## PtS2Se2Zr, 2D sheet, uniaxial strain ε_yy = +0.75%, y in-plane and ⊥ shortest lattice vector
TPSS results
remark: doubtful
electron affinity (EA): 4.79 eV

## BiSb3Se6, 2D sheet, strained +0.75% along both in-plane axes
PBEsol results
electron affinity (EA): 5.09 eV

## SnSe, sheet
HSE06@PBE results
electron affinity (EA): 3.19 eV

## GeSe, 2D sheet
HSE06@PBE results
electron affinity (EA): 3.22 eV

## BiGeS4Sb, 2D sheet
PBEsol results
remark: doubtful
electron affinity (EA): 5.98 eV

## GeSb2SeTe3, 2D sheet, +1% uniaxial strain along the shortest lattice vector
PBE results
remark: doubtful
electron affinity (EA): 5.23 eV

## MnTiCl6, sheet
r2SCAN results
electron affinity (EA): 5.70 eV

## Ga3In3SSe2Te3, 2D sheet
PBE0+D3(BJ)-ATM results
remark: doubtful
electron affinity (EA): 3.89 eV

## S3Sb4SeTe2, 2D sheet, uniaxial strain ε_yy = +2.4%, y in-plane and ⊥ shortest lattice vector
PBE+D3(BJ) results
remark: doubtful
electron affinity (EA): 4.56 eV

## Sb2SnTe4, 2D sheet, strained +2.4% along both in-plane axes
PBEsol results
electron affinity (EA): 4.74 eV

## GaSbTe3, 2D sheet
r2SCAN results
remark: doubtful
electron affinity (EA): 4.78 eV

## Bi2S3Sb2SeTe2, 2D sheet
TPSS results
remark: doubtful
electron affinity (EA): 4.77 eV

## Cl3Sc, 2D sheet, at the lattice parameters of FeCl3
r2SCAN results
electron affinity (EA): 4.25 eV

## O4Sn3Zn, 2D sheet, strained +1.5% along both in-plane axes
PBEsol results
remark: doubtful
electron affinity (EA): 2.79 eV

## Bi2GeTe4, 2D sheet, strained +1.5% along both in-plane axes
LDA results
remark: doubtful
electron affinity (EA): 5.29 eV

## HfSSe, 2D sheet, strained +1% along both in-plane axes
WC results
remark: doubtful
electron affinity (EA): 4.89 eV

## ordered W0.5Mo0.5Te2, 2D sheet
HSE06 results
electron affinity (EA): 3.57 eV

## BiSbSeTe2, sheet, +4% biaxial strain in its plane
PBE results
remark: doubtful
electron affinity (EA): 5.13 eV

## S2Zr, 2D sheet, at the lattice parameters of ZrSe2
PBE+SOC results
electron affinity (EA): 5.16 eV

## ordered Hg0.5Zn0.5Cl2, 2D sheet
PBE results
electron affinity (EA): 4.90 eV

## MgO2Pb, 2D sheet
r2SCAN+rVV10 results
electron affinity (EA): 1.94 eV

## Hf2S8SnTi, 2D sheet
r2SCAN results
electron affinity (EA): 5.74 eV

## NbReS6W, 2D sheet, uniaxial strain ε_yy = -0.5%, y in-plane and ⊥ shortest lattice vector
HSE06@PBE results
remark: doubtful: the step to a band edge, which was taken from another method's bands, may not hold here
electron affinity (EA): 4.08 eV

## Ge2SeTe, sheet
LDA results
electron affinity (EA): 3.92 eV

## ordered GaSe0.5S0.5, 2D sheet, strained -2% along both in-plane axes
PBE+D3(BJ) results
remark: doubtful
electron affinity (EA): 3.72 eV

## ordered Hf0.4Zr0.6S2, 2D sheet, strained +2.4% along both in-plane axes
PBE results
electron affinity (EA): 5.14 eV

## Ga2In2Se3Te, 2D sheet, strained +0.75% along both in-plane axes
WC results
remark: doubtful
electron affinity (EA): 4.01 eV

## VS2, sheet
PBE results
electron affinity (EA): 5.96 eV

## Bi3SbSe6, 2D sheet, uniaxial strain ε_yy = +2%, y in-plane and ⊥ shortest lattice vector
rSCAN results
remark: doubtful
electron affinity (EA): 5.14 eV

## Cl3Sb, 2D sheet
PBE results
electron affinity (EA): 4.47 eV

## MoSeTe, 2D sheet, +1.5% uniaxial strain along the shortest lattice vector
LAK results
remark: doubtful
electron affinity (EA): 3.42 eV

## MoSSe, 2D sheet, in-plane uniaxial ε = +1.5%, ⊥ shortest lattice translation, other dimensions kept constant
PBE results
remark: doubtful
electron affinity (EA): 4.55 eV